Calculated properties

HSE06 predicts that the O vacancy in rutile GeO2 (P4_2/mnm) (charge +2) (remark: a lower structure may have been missed; this charge state may not be the stable one) has a d(vac–Ge) for the 2 Ge atoms closest to the vacancy of 2.11 angstrom, a separation between the vacant lattice site and its 3rd nearest germanium atom of 2.15 angstrom and a shortest vacancy–O distance of 2.25 angstrom.